First-principles data

GeMn2O6(100) surface (Cmmm, No. 65); PET-MAD; machine learning force field (MLFF) energy of nondissociative H2O adsorption at MLFF-relaxed geometries -1.30 eV
Ti3Nb2N6 (P-3m1), (0001) surface; PET-MAD; machine learning force field (MLFF) energy of nondissociative H2O adsorption at MLFF-relaxed geometries -0.74 eV